First-principles data

At the r2SCAN-D4//ωB97X-D3(BJ) level, the gas-phase dissociative ionization e⁻ + Si(nPr)F3 → Si(nPr)F2 + F⁺ + 2 e⁻ (remark: not checked against measurements) shows a thermochemical threshold energy at 0 K of 24.41 eV.
According to rev-vdW-DF2, the reaction Ru(CH2CHCHCH2)(CO)3* + O* → Ru(CH2CHCHCH)(CO)3* + OH* on Ru(0001) (remark: this method puts whole depositions too far uphill) has a reaction energy (each species adsorbed separately) of 0.41 eV.